{"compound": "Ni4Pt3", "space_group": "R3", "method": "r2SCAN", "saturation magnetisation μ_0M_s [T]": 0.58, "spin polarization ratio at the Fermi level [%]": -74}
{"compound": "Y2AgC", "space_group": "P21/m", "method": "r2SCAN", "mean Y Bader volume [Å³]": 15.9, "mean Ag Bader volume [Å³]": 32.2, "mean C Bader volume [Å³]": 20.6}